crystal	space group	method	result
RhPtP	Pcca	r2SCAN	unscreened plasma energy of free electrons 4.74 eV; least unscreened plasma energy over polarisations 4.31 eV; lowest plasmon 21.57 eV; sunlight absorbed by an opaque piece 44 %; daylight through a 10 nm film 27 %; width of hyperbolic range 0.00 eV
BaPdIn3	I4mm	r2SCAN	colour CIELAB (L*) 81; colour CIELAB (a*) 4; colour CIELAB (b*) 13; colour CIELAB (C*) 14
K2SnF6	P42/mnm	r2SCAN	energy above hull 17 meV/atom; cohesive energy 4.11 eV/atom; density 3.02 g/cm³; formation energy with spin-orbit coupling -2.969 eV/atom
MgCu5Au7	Imm2	r2SCAN	interband ε2 (3 eV) 7.9; interband ε2 (5 eV) 4.7
LiSr8	I4/mmm	r2SCAN	mean Bader basin volume (Li) 6.3 Å³; mean Bader basin volume (Sr) 54.4 Å³
Na4PbGe2Se6	C2	r2SCAN+rVV10 shifted to the HSE06 gap	computed onset above band gap 0.12 eV; onset of direct absorption at 10 per μm 2.94 eV; direct absorption at 589 nm 0.00 per μm; efficiency of an ideal solar cell 0.5 μm thick by direct absorption 15.3 %
C20H22Cl2N2O6PdS2	P-1	r2SCAN+rVV10	mean Bader charge (Cl) -0.58 e
Ba5Au2O2	C2/m	r2SCAN+rVV10	energy of formation -1.52 eV/atom
Pa2PI2	P-3m1	r2SCAN+rVV10	absorption of a small sphere in water (400 to 700 nm) 12 μm²/μm³; absorption of a small sphere in water (700 to 1350 nm) 9.8 μm²/μm³
Sn3GeSe4	Pmn21	r2SCAN+rVV10	computed least direct gap with spin-orbit coupling 0.21 eV
TaNi3Al2	P4/mmm	r2SCAN	nearest neighbours (Ni–Al) 2.44 Å; nearest neighbours (Ta–Ni) 2.70 Å
MoCrCo2	P4/mmm	r2SCAN	electrons per atom (filled shells, Mo 4d) 5.4; band centre from the Fermi level (filled shells, Mo 4d) -2.97 eV; electrons per atom (filled shells, Cr 3d) 5.1; band centre from the Fermi level (filled shells, Cr 3d) -2.13 eV; electrons per atom (filled shells, Co 3d) 7.7; band centre from the Fermi level (filled shells, Co 3d) -2.55 eV
BaYTl2	P4/mmm	r2SCAN	nearest neighbours (Y–Tl) 3.28 Å; nearest neighbours (Ba–Tl) 3.68 Å
YNbRu2	P4/mmm	r2SCAN	electrons per atom (filled shells, Y 4d) 2.1; band centre from the Fermi level (filled shells, Y 4d) -2.53 eV; electrons per atom (filled shells, Nb 4d) 3.9; band centre from the Fermi level (filled shells, Nb 4d) -3.41 eV; electrons per atom (filled shells, Ru 4d) 7.3; band centre from the Fermi level (filled shells, Ru 4d) -2.77 eV
NiTeSe4	C2/m	r2SCAN	mean spins with what they induce (Ni) 0.27 μB
AgPdCl2F4	P-1	r2SCAN	states at the Fermi level per eV per atom of its element (Ag 4d) 0.49; states at the Fermi level per eV per atom of its element (Pd 4d) 0.20; states at the Fermi level per eV per atom of its element (Cl 3p) 0.56; states at the Fermi level per eV per atom of its element (F 2p) 0.057